{"compound": "Sr₄Mn₃O₁₀", "space_group": "#64", "method": "Boltzmann equation in r2SCAN+U", "coherence fraction κ_C/κ_L at 300 K (r2SCAN+U, BTE) [%]": 26.49, "average phonon linewidth-to-frequency ratio at 300 K from the Boltzmann transport equation with r2SCAN+U [%]": 3.13}
{"compound": "Zn₂GeSe₄", "space_group": "#121", "system": "window: 120 400", "method": "HSE06", "remark": "with a line 93% as strong at 134 cm⁻¹", "position of the strongest Raman peak between 120 and 400 cm⁻¹ (HSE06) [cm⁻¹]": 212}